DFT results

alpha-Al2O3, Va(O)-mediated F(O) diffusion, path: the lowest for long-range travel, charge +1 by HSE06 (remark: a rival form or path lies close; not checked against measurements) -> minimum eigenvalue of ΔP_ij = P_ij(saddle) − ⟨P_ij(ground state)⟩, averaged over orientations, P being the elastic dipole tensor (positive for expansion) -2.1 eV, middle eigenvalue of ΔP = P_saddle − ⟨P_ground state⟩, with ⟨ ⟩ the average over orientations (positive for lattice expansion) 6.2 eV, largest principal value of the saddle-point elastic dipole tensor relative to the orientationally averaged ground-state dipole tensor (positive for lattice expansion) 10.5 eV
periclase (MgO), H interstitial migration, path: the lowest for long-range travel, charge -1 by HSE06 (remark: not checked against measurements) -> minimum eigenvalue of ΔP_ij = P_ij(saddle) − ⟨P_ij(ground state)⟩, averaged over orientations, P being the elastic dipole tensor (positive for expansion) -7.0 eV, middle eigenvalue of ΔP = P_saddle − ⟨P_ground state⟩, with ⟨ ⟩ the average over orientations (positive for lattice expansion) 3.7 eV, largest principal value of the saddle-point elastic dipole tensor relative to the orientationally averaged ground-state dipole tensor (positive for lattice expansion) 13.7 eV
beta-Si3N4, In interstitial migration, path: the lowest for long-range travel along one line, charge +1 by PBEsol (remark: not checked against measurements) -> minimum eigenvalue of ΔP_ij = P_ij(saddle) − ⟨P_ij(ground state)⟩, averaged over orientations, P being the elastic dipole tensor (positive for expansion) -0.5 eV, middle eigenvalue of ΔP = P_saddle − ⟨P_ground state⟩, with ⟨ ⟩ the average over orientations (positive for lattice expansion) 0.2 eV, largest principal value of the saddle-point elastic dipole tensor relative to the orientationally averaged ground-state dipole tensor (positive for lattice expansion) 0.2 eV
beta-Ga2O3 (C2/m), Pd interstitial migration, path: the lowest for long-range travel along one line, charge 0 by r2SCAN (remark: not checked against measurements) -> minimum eigenvalue of ΔP_ij = P_ij(saddle) − ⟨P_ij(ground state)⟩, averaged over orientations, P being the elastic dipole tensor (positive for expansion) -2.2 eV, middle eigenvalue of ΔP = P_saddle − ⟨P_ground state⟩, with ⟨ ⟩ the average over orientations (positive for lattice expansion) -2.2 eV, largest principal value of the saddle-point elastic dipole tensor relative to the orientationally averaged ground-state dipole tensor (positive for lattice expansion) 0.6 eV
argutite (GeO2), B interstitial migration, path: the lowest for long-range travel along one line, charge +3 by PBEsol (remark: not checked against measurements) -> minimum eigenvalue of ΔP_ij = P_ij(saddle) − ⟨P_ij(ground state)⟩, averaged over orientations, P being the elastic dipole tensor (positive for expansion) -3.0 eV, middle eigenvalue of ΔP = P_saddle − ⟨P_ground state⟩, with ⟨ ⟩ the average over orientations (positive for lattice expansion) -1.8 eV, largest principal value of the saddle-point elastic dipole tensor relative to the orientationally averaged ground-state dipole tensor (positive for lattice expansion) 8.4 eV
cubic Y2O3 (Ia-3), Mg migration by the interstitial mechanism, path: the lowest for long-range travel, charge +2 by r2SCAN (remark: a rival form or path lies close; not checked against measurements) -> minimum eigenvalue of ΔP_ij = P_ij(saddle) − ⟨P_ij(ground state)⟩, averaged over orientations, P being the elastic dipole tensor (positive for expansion) -7.6 eV, middle eigenvalue of ΔP = P_saddle − ⟨P_ground state⟩, with ⟨ ⟩ the average over orientations (positive for lattice expansion) 2.2 eV, largest principal value of the saddle-point elastic dipole tensor relative to the orientationally averaged ground-state dipole tensor (positive for lattice expansion) 4.6 eV
w-AlN, Va(Al)-mediated Hf(Al) diffusion, path: the lowest for long-range travel, charge -2 by HSE06 (remark: a rival form or path lies close; not checked against measurements) -> minimum eigenvalue of ΔP_ij = P_ij(saddle) − ⟨P_ij(ground state)⟩, averaged over orientations, P being the elastic dipole tensor (positive for expansion) -7.9 eV, middle eigenvalue of ΔP = P_saddle − ⟨P_ground state⟩, with ⟨ ⟩ the average over orientations (positive for lattice expansion) 1.3 eV, largest principal value of the saddle-point elastic dipole tensor relative to the orientationally averaged ground-state dipole tensor (positive for lattice expansion) 17.9 eV
Si-I, As interstitial migration, path: the lowest for long-range travel, charge -1 by HSE06 (remark: the same calculation in r2SCAN missed its lab check) -> minimum eigenvalue of ΔP_ij = P_ij(saddle) − ⟨P_ij(ground state)⟩, averaged over orientations, P being the elastic dipole tensor (positive for expansion) -7.0 eV, middle eigenvalue of ΔP = P_saddle − ⟨P_ground state⟩, with ⟨ ⟩ the average over orientations (positive for lattice expansion) -3.6 eV, largest principal value of the saddle-point elastic dipole tensor relative to the orientationally averaged ground-state dipole tensor (positive for lattice expansion) 12.4 eV
wurtzite GaN, Al interstitial migration, path: the lowest for long-range travel within one plane, charge +1 by PBEsol (remark: a rival form or path lies close; not checked against measurements) -> minimum eigenvalue of ΔP_ij = P_ij(saddle) − ⟨P_ij(ground state)⟩, averaged over orientations, P being the elastic dipole tensor (positive for expansion) -6.8 eV, middle eigenvalue of ΔP = P_saddle − ⟨P_ground state⟩, with ⟨ ⟩ the average over orientations (positive for lattice expansion) 0.5 eV, largest principal value of the saddle-point elastic dipole tensor relative to the orientationally averaged ground-state dipole tensor (positive for lattice expansion) 8.2 eV
3C-SiC (F-43m), Mn interstitial migration, path: the lowest for long-range travel, charge +2 by HSE06 (remark: not checked against measurements) -> minimum eigenvalue of ΔP_ij = P_ij(saddle) − ⟨P_ij(ground state)⟩, averaged over orientations, P being the elastic dipole tensor (positive for expansion) -7.6 eV, middle eigenvalue of ΔP = P_saddle − ⟨P_ground state⟩, with ⟨ ⟩ the average over orientations (positive for lattice expansion) 9.5 eV, largest principal value of the saddle-point elastic dipole tensor relative to the orientationally averaged ground-state dipole tensor (positive for lattice expansion) 9.5 eV
rhombohedral LaAlO3 (R-3c), N migration by the vacancy mechanism, path: the lowest for long-range travel, on O's site, paired with a vacancy of O, charge +1 by r2SCAN (remark: rough, as the host's stress is far from linear; a rival form or path lies close; an unconfirmed saddle; not checked against measurements) -> minimum eigenvalue of ΔP_ij = P_ij(saddle) − ⟨P_ij(ground state)⟩, averaged over orientations, P being the elastic dipole tensor (positive for expansion) -2.9 eV, middle eigenvalue of ΔP = P_saddle − ⟨P_ground state⟩, with ⟨ ⟩ the average over orientations (positive for lattice expansion) 7.1 eV, largest principal value of the saddle-point elastic dipole tensor relative to the orientationally averaged ground-state dipole tensor (positive for lattice expansion) 10.2 eV
low quartz (SiO2), Zn interstitial migration, path: the lowest for long-range travel along one line, charge +2 by PBEsol (remark: not checked against measurements) -> minimum eigenvalue of ΔP_ij = P_ij(saddle) − ⟨P_ij(ground state)⟩, averaged over orientations, P being the elastic dipole tensor (positive for expansion) -2.1 eV, middle eigenvalue of ΔP = P_saddle − ⟨P_ground state⟩, with ⟨ ⟩ the average over orientations (positive for lattice expansion) -1.6 eV, largest principal value of the saddle-point elastic dipole tensor relative to the orientationally averaged ground-state dipole tensor (positive for lattice expansion) 1.9 eV
MnP-type NiSi (Pnma), Va(Ni)-mediated Pt(Ni) diffusion, path: the lowest for long-range travel along one line by PBEsol (remark: a rival form or path lies close; not checked against measurements) -> minimum eigenvalue of ΔP_ij = P_ij(saddle) − ⟨P_ij(ground state)⟩, averaged over orientations, P being the elastic dipole tensor (positive for expansion) 1.3 eV, middle eigenvalue of ΔP = P_saddle − ⟨P_ground state⟩, with ⟨ ⟩ the average over orientations (positive for lattice expansion) 3.5 eV, largest principal value of the saddle-point elastic dipole tensor relative to the orientationally averaged ground-state dipole tensor (positive for lattice expansion) 6.4 eV
zinc blende GaAs, Va(Ga)-mediated Si(Ga) diffusion, path: the lowest for long-range travel, charge -2 by r2SCAN (remark: this method missed its lab check) -> minimum eigenvalue of ΔP_ij = P_ij(saddle) − ⟨P_ij(ground state)⟩, averaged over orientations, P being the elastic dipole tensor (positive for expansion) -3.7 eV, middle eigenvalue of ΔP = P_saddle − ⟨P_ground state⟩, with ⟨ ⟩ the average over orientations (positive for lattice expansion) -2.5 eV, largest principal value of the saddle-point elastic dipole tensor relative to the orientationally averaged ground-state dipole tensor (positive for lattice expansion) 5.2 eV
bixbyite In2O3, Li interstitial migration, path: the lowest for long-range travel, charge +1 by HSE06 (remark: not checked against measurements) -> minimum eigenvalue of ΔP_ij = P_ij(saddle) − ⟨P_ij(ground state)⟩, averaged over orientations, P being the elastic dipole tensor (positive for expansion) -5.0 eV, middle eigenvalue of ΔP = P_saddle − ⟨P_ground state⟩, with ⟨ ⟩ the average over orientations (positive for lattice expansion) 0.6 eV, largest principal value of the saddle-point elastic dipole tensor relative to the orientationally averaged ground-state dipole tensor (positive for lattice expansion) 1.8 eV
face-centered cubic Al, B interstitial migration, path: the lowest for long-range travel by r2SCAN (remark: the same calculation in PBEsol missed its lab check) -> minimum eigenvalue of ΔP_ij = P_ij(saddle) − ⟨P_ij(ground state)⟩, averaged over orientations, P being the elastic dipole tensor (positive for expansion) -3.3 eV, middle eigenvalue of ΔP = P_saddle − ⟨P_ground state⟩, with ⟨ ⟩ the average over orientations (positive for lattice expansion) -0.8 eV, largest principal value of the saddle-point elastic dipole tensor relative to the orientationally averaged ground-state dipole tensor (positive for lattice expansion) 11.6 eV
baddeleyite (ZrO2), Va(O)-mediated Cl(O) diffusion, path: the lowest for long-range travel within one plane, charge +3 by PBEsol (remark: a rival form or path lies close; not checked against measurements) -> minimum eigenvalue of ΔP_ij = P_ij(saddle) − ⟨P_ij(ground state)⟩, averaged over orientations, P being the elastic dipole tensor (positive for expansion) -15.2 eV, middle eigenvalue of ΔP = P_saddle − ⟨P_ground state⟩, with ⟨ ⟩ the average over orientations (positive for lattice expansion) -5.2 eV, largest principal value of the saddle-point elastic dipole tensor relative to the orientationally averaged ground-state dipole tensor (positive for lattice expansion) 9.3 eV
cubic Sc2O3, Va(O)-mediated Cl(O) diffusion, path: the lowest for long-range travel, charge +3 by HSE06 (remark: a rival form or path lies close; not checked against measurements) -> minimum eigenvalue of ΔP_ij = P_ij(saddle) − ⟨P_ij(ground state)⟩, averaged over orientations, P being the elastic dipole tensor (positive for expansion) -2.7 eV, middle eigenvalue of ΔP = P_saddle − ⟨P_ground state⟩, with ⟨ ⟩ the average over orientations (positive for lattice expansion) -0.8 eV, largest principal value of the saddle-point elastic dipole tensor relative to the orientationally averaged ground-state dipole tensor (positive for lattice expansion) 16.9 eV
C (Fd-3m), Mn migration by the interstitial mechanism, path: the lowest for long-range travel, charge 0 by HSE06 (remark: a change of spin could lower the barrier; the same calculation in r2SCAN missed its lab check) -> minimum eigenvalue of ΔP_ij = P_ij(saddle) − ⟨P_ij(ground state)⟩, averaged over orientations, P being the elastic dipole tensor (positive for expansion) -28.8 eV, middle eigenvalue of ΔP = P_saddle − ⟨P_ground state⟩, with ⟨ ⟩ the average over orientations (positive for lattice expansion) 21.6 eV, largest principal value of the saddle-point elastic dipole tensor relative to the orientationally averaged ground-state dipole tensor (positive for lattice expansion) 21.6 eV
hcp Ru, F interstitial migration, path: the lowest for long-range travel along one line by PBEsol (remark: this method missed its lab check) -> minimum eigenvalue of ΔP_ij = P_ij(saddle) − ⟨P_ij(ground state)⟩, averaged over orientations, P being the elastic dipole tensor (positive for expansion) -19.9 eV, middle eigenvalue of ΔP = P_saddle − ⟨P_ground state⟩, with ⟨ ⟩ the average over orientations (positive for lattice expansion) 8.5 eV, largest principal value of the saddle-point elastic dipole tensor relative to the orientationally averaged ground-state dipole tensor (positive for lattice expansion) 8.5 eV
hafnium oxide HfO2 (Pca2_1), Va(O)-mediated F(O) diffusion, path: the lowest for long-range travel along one line, charge +3 by HSE06 (remark: the pair may not be bound; a rival form or path lies close; not checked against measurements) -> minimum eigenvalue of ΔP_ij = P_ij(saddle) − ⟨P_ij(ground state)⟩, averaged over orientations, P being the elastic dipole tensor (positive for expansion) -3.3 eV, middle eigenvalue of ΔP = P_saddle − ⟨P_ground state⟩, with ⟨ ⟩ the average over orientations (positive for lattice expansion) -0.9 eV, largest principal value of the saddle-point elastic dipole tensor relative to the orientationally averaged ground-state dipole tensor (positive for lattice expansion) 9.8 eV
rutile SnO2 (P4_2/mnm), F interstitial migration, path: the lowest for long-range travel along one line, charge -1 by HSE06 (remark: not checked against measurements) -> minimum eigenvalue of ΔP_ij = P_ij(saddle) − ⟨P_ij(ground state)⟩, averaged over orientations, P being the elastic dipole tensor (positive for expansion) -2.6 eV, middle eigenvalue of ΔP = P_saddle − ⟨P_ground state⟩, with ⟨ ⟩ the average over orientations (positive for lattice expansion) 1.1 eV, largest principal value of the saddle-point elastic dipole tensor relative to the orientationally averaged ground-state dipole tensor (positive for lattice expansion) 4.0 eV
B1 N1 (F-43m), H interstitial migration, path: the lowest for long-range travel, charge -1 by PBEsol (remark: not checked against measurements) -> minimum eigenvalue of ΔP_ij = P_ij(saddle) − ⟨P_ij(ground state)⟩, averaged over orientations, P being the elastic dipole tensor (positive for expansion) -11.7 eV, middle eigenvalue of ΔP = P_saddle − ⟨P_ground state⟩, with ⟨ ⟩ the average over orientations (positive for lattice expansion) -1.8 eV, largest principal value of the saddle-point elastic dipole tensor relative to the orientationally averaged ground-state dipole tensor (positive for lattice expansion) 28.4 eV
face-centered cubic Rh, Va(Rh)-mediated Ti(Rh) diffusion, path: the lowest for long-range travel by r2SCAN (remark: a rival form or path lies close; the same calculation in PBEsol missed its lab check) -> minimum eigenvalue of ΔP_ij = P_ij(saddle) − ⟨P_ij(ground state)⟩, averaged over orientations, P being the elastic dipole tensor (positive for expansion) 0.4 eV, middle eigenvalue of ΔP = P_saddle − ⟨P_ground state⟩, with ⟨ ⟩ the average over orientations (positive for lattice expansion) 1.5 eV, largest principal value of the saddle-point elastic dipole tensor relative to the orientationally averaged ground-state dipole tensor (positive for lattice expansion) 12.0 eV